compound & symmetry & functional & remark & ρλ along the a axis at constant λ [×10⁻¹⁶ Ω m²] & ρ₀λ product along c (constant mean free path approximation) [×10⁻¹⁶ Ω m²] & orientation-averaged ρ₀λ figure of merit in the constant-mean-free-path approximation [×10⁻¹⁶ Ω m²] \\
\hline
CaPd$_2$P$_2$ & No. 139 & LAK & not checked against measurements & 16.2 & 9.73 & 13.3 \\